DFT results

rVV10 predicts that a neutral vacant tin site (site 1 of 2) in trigonal Sn4PtSe10 (tin platinum selenide) (P-3m1, No. 164) (45-atom cell) has a mean density of states in a window of roughly ±0.4 eV centred on EF of 0.287 states/eV per atom.
DFT-r2SCAN gives Fe4PdNi5 (Pmmm) a mean density of states in a window of roughly ±0.4 eV centred on EF of 0.665 states/eV per atom, a near-EF spin polarization of -55.87 %, an arithmetic mean of the Voigt and Reuss shear moduli of 79.83 GPa, an E_VRH of 210.5 GPa, a largest local magnetic moment (spin contribution) of 3.105 Bohr magnetons and a Hill-averaged Poisson ratio of 0.319.
rev-vdW-DF2 predicts that bismuth incorporated on the niobium sublattice in hexagonal ordered NbW0.5Mo0.5Se4 (P-6m2, No. 187) (1 in 6) has a mean density of states in a window of roughly ±0.4 eV centred on EF of 0.354 states/eV per atom.
MS2 gives a neutral carbon-on-silicon antisite defect (site 2 of 3) in trigonal C6Hf2Si3W (P3m1, No. 156) (36-atom cell) a mean density of states in a window of roughly ±0.4 eV centred on EF of 0.204 states/eV per atom.
AM05 predicts that orthorhombic Ti-Al compound Ti2Al3 (Fmmm, No. 69) has a mean density of states in a window of roughly ±0.4 eV centred on EF of 0.737 states/eV per atom.
HSE03 gives Au (C2/m) (remark: doubtful) a mean density of states in a window of roughly ±0.4 eV centred on EF of 0.210 states/eV per atom.
r2SCAN+SOC predicts that zirconium incorporated on the tantalum sublattice in rock-salt tantalum monocarbide (1 in 27) has a mean density of states in a window of roughly ±0.4 eV centred on EF of 0.299 states/eV per atom.
DFT-PBEsol predicts that a neutral Ba vacancy in Ba2CaIn2Sb4 (C2/m) (36-atom cell) has a mean density of states in a window of roughly ±0.4 eV centred on EF of 0.216 states/eV per atom.
r2SCAN+rVV10 predicts that monoclinic ZrTi4Pt3Si8 (zirconium titanium platinum silicide) (Pm, No. 6) has a mean density of states in a window of roughly ±0.4 eV centred on EF of 0.490 states/eV per atom.
HSEsol gives orthorhombic Hf-Ni-Bi compound HfNiBi (Pmma, No. 51) (remark: doubtful: the average over energy may be far from the value at the Fermi level itself, and can even change the other way) a mean density of states in a window of roughly ±0.4 eV centred on EF of 0.451 states/eV per atom.
DFT-r2SCAN predicts that fluorine incorporated on the carbon sublattice in MAX-phase CGaMo2 (1 in 8) has a mean density of states in a window of roughly ±0.4 eV centred on EF of 0.554 states/eV per atom.
DFT (LDA) predicts that monoclinic ZnCuW2S8 (zinc copper tungsten sulfide) (C2, No. 5) has a mean density of states in a window of roughly ±0.4 eV centred on EF of 0.360 states/eV per atom.
DFT-PBEsol predicts that silver incorporated on the copper sublattice in tetragonal La-Cu-Al compound La3Cu4Al4 (I-42m, No. 121) (1 in 12) has a mean density of states in a window of roughly ±0.4 eV centred on EF of 0.584 states/eV per atom.
MS-PBEl predicts that a neutral niobium self-interstitial in orthorhombic NaBaNb2O6 (sodium barium niobium oxide) (Cmmm, No. 65) (30-atom cell) has a mean density of states in a window of roughly ±0.4 eV centred on EF of 0.238 states/eV per atom.
DFT (LDA) predicts that monoclinic Rh-Pt-Pd compound RhPt8Pd2 (C2/m, No. 12) has a mean density of states in a window of roughly ±0.4 eV centred on EF of 1.572 states/eV per atom.
r2SCAN+D3(BJ) gives Br substituting for Se (site 1 of 3) in TaSn2S3Se3 (P3m1) (8.33% Br) a mean density of states in a window of roughly ±0.4 eV centred on EF of 0.330 states/eV per atom.
DFT-PBEsol gives tetragonal Y-Ir-Rh compound Y2IrRh (P4/mmm, No. 123) a mean density of states in a window of roughly ±0.4 eV centred on EF of 0.419 states/eV per atom.
DFT-r2SCAN predicts that a neutral vacant scandium site (6-fold site) in monoclinic GeRhSc2Si (C2/m, No. 12) (30-atom cell) has a mean density of states in a window of roughly ±0.4 eV centred on EF of 0.485 states/eV per atom.
HISS predicts that a neutral palladium-on-zinc antisite defect in tetragonal W-Pd-Zn compound WPd6Zn (P4/mmm, No. 123) (32-atom cell) has a mean density of states in a window of roughly ±0.4 eV centred on EF of 0.253 states/eV per atom.
MS-B86bl gives antimony incorporated on the tin sublattice (site 1 of 2) in tetragonal Gd-Ru-Sn compound GdRu4Sn6 (I-42m, No. 121) (8.33% Sb) a mean density of states in a window of roughly ±0.4 eV centred on EF of 0.482 states/eV per atom, a near-EF spin polarization of -1.94 %, a M_tot per cell of 14.17 Bohr magnetons and a largest local magnetic moment (spin contribution) of 6.868 Bohr magnetons.
r2SCAN+SOC gives HfAuIn (I4/mmm) a mean density of states in a window of roughly ±0.4 eV centred on EF of 0.293 states/eV per atom.
DFT-r2SCAN predicts that F substituting for C in Ti2GaC MAX phase (P63/mmc) (1 in 8) has a mean density of states in a window of roughly ±0.4 eV centred on EF of 0.403 states/eV per atom.
DFT-PBEsol gives a neutral vacant chromium site in 4H-BaCrO3 (40-atom cell) (remark: not the ground state) a mean density of states in a window of roughly ±0.4 eV centred on EF of 0.424 states/eV per atom, a near-EF spin polarization of 84.39 %, a M_tot per cell of 9.998 Bohr magnetons and a largest local magnetic moment (spin contribution) of 1.599 Bohr magnetons.
DFT-HSE06 predicts that cobalt incorporated on the aluminum sublattice (11-fold site) in hexagonal Ir-Al compound IrAl3 (P63/mmc, No. 194) (4.17% Co) has a mean density of states in a window of roughly ±0.4 eV centred on EF of 0.150 states/eV per atom.